formula; space group; system; theory; remark; result; experimental value
Fe5Co5PtNi; Imm2; +0.5% biaxial strain in the (001) plane; DFT (PBEsol); -; atomic volume 11.3 Å³/atom; -
SrZrTeO6; P312, trigonal; -; r2SCAN meta-GGA; -; "C13 52.52 GPa; C33 95.23 GPa; C44 39.98 GPa; Poisson's ratio (Voigt–Reuss–Hill average) 0.299; aggregate compressional wave velocity VP 5.581 km s⁻¹; transverse sound velocity vt of the polycrystalline aggregate 2.990 km s⁻¹"; -
intermetallic Pt2NiAgAl6; P3m1, trigonal; -; r2SCAN+rVV10; -; enthalpy of formation -0.67 eV/atom; -
C12H10N2Te2; P1, triclinic; at 4.5 GPa; HISS; -; calculated energy gap 2.23 eV; -
tantalum pentoxide; Cmmm, orthorhombic; started as Cmmm; HSE06@PBE; -; calculated energy gap 3.97 eV; Ta2O5 (phase not stated): band gap = 3.9 eV
Cu3Au-type PtCu3; -; +1.5% uniaxial strain along [110]; LDA (VWN); -; DOS within ~0.2 eV of EF 0.467 states/eV per atom; -
Ni2Nb2Si3Ge; P4mm, tetragonal; -; DFT (PBEsol); without LO-TO splitting; highest-frequency Γ mode without LO–TO splitting 367 1/cm; -
BaRhO6Br; P312, trigonal; on the lattice of BaRhO6I; MACE-MPA-0 (machine-learned potential); -; "C44 21.53 GPa; Poisson's ratio (Voigt–Reuss–Hill average) 0.409; aggregate compressional wave velocity VP 3.971 km s⁻¹; transverse sound velocity vt of the polycrystalline aggregate 1.561 km s⁻¹; θD from the mean sound velocity 209.2 K"; -
vanadium manganese silicide (VMn2Si); P4/mmm, tetragonal; +3% biaxial strain in the (001) plane, other dimensions held; CHGNet 0.3.0 (machine-learned potential); doubtful: it relaxed to a cell whose proportions differ from the given one's by over 8%; "elastic strain energy 23.43 meV per atom; mean in-plane stress σ∥ (positive = tensile) 10.48 GPa"; -
Sc8ZrP6; R-3; at 1.5 GPa; r2SCAN meta-GGA; -; "unit-cell edge length a 6.441 Å; c 25.36 Å; theoretical density 3.481 g/cm^3; average nearest-neighbor distance ⟨dNN⟩ 2.559 Å; mean distance d_avg of the 6 nearest atoms from the P site 2.592 Å"; -
intermetallic Mo3Re5; P4/mmm, tetragonal; on the lattice of Mo3Cr5; DFT-LDA; -; DOS within ~0.2 eV of EF 0.779 states/eV per atom; -
cesium potassium palladium silicide (CsKPdSi2); P-6m2, hexagonal; -; SevenNet-0 (machine-learned potential); without LO-TO splitting; highest-frequency Γ mode without LO–TO splitting 631 1/cm; -
KHSe; Cc, monoclinic; -; HSE06+BSE; -; "Eb (lowest direct exciton) 1.428 eV; energy of the lowest optically active exciton 2.282 eV"; -
magnesium mercury zinc telluride (MgHg2Zn2Te5); R3m, rhombohedral; -; HSE06 hybrid DFT; -; calculated energy gap 1.03 eV; -
double perovskite Ba2YSbO6; -; +6.75% shear strain between [110] and [001]; r2SCAN0; -; calculated direct band gap 6.918 eV; -
cesium uranyl chloride; C2/m, monoclinic; +3% biaxial strain in the (010) plane; HSE06 hybrid DFT; -; calculated energy gap 4.25 eV; -